First-principles data

Crystal, Case, Method, Remark, Result
bare TiN(100) facet, "reaction AlCl3 → AlCl2* + Cl* (dissociative adsorption), 1.16 nm² supercell", r²SCAN+rVV10, -, Bader charge of the reacting Ti atom at the transition state 1.91 e; Bader charge of the reacting N atom at the transition state -1.99 e; Bader charge of the reacting Al atom at the transition state 1.66 e; Bader charge of the reacting Cl atom at the transition state -0.72 e
amorphous Ta2O5 with an areal OH density of 4.7 groups/nm², "reaction O-Ti(NMe2)3* + H2O → O-Ti(NMe2)2(OH)* + HNMe2 (co-reactant's ligand exchange; following O-H* + Ti(NMe2)4 → O-Ti(NMe2)3* + HNMe2; the grafted Ti is bonded to two O and one OH of the surface), 1.27 nm² supercell", r²SCAN+rVV10, one patch of a glass that a learned potential made; other bonds change too, Bader charge of the reacting Ti atom at the transition state 2.11 e; Bader charge of the reacting N atom at the transition state -1.19 e